First-principles data

We ran AM05 on Ba4SiGeS4Se4 [Pm] (-1.5% uniaxial strain along [010]) and found that its calculated minimum direct band gap is 2.159 eV.
We ran r²SCAN+SOC on cubic Cl6Fr2KY [Fm-3m, No. 225] and found that its calculated minimum direct band gap is 5.697 eV.